{"compound": "Co2 Na9 O7", "space_group": "Pca2_1", "method": "r2SCAN+U", "shortest Co–O distance [Å]": 1.81, "shortest Na–O distance [Å]": 2.23}